{"compound": "IrBaCsH6", "space_group": "#216", "method": "vdW-DF", "atomic volume [Å³/atom]": 17.1}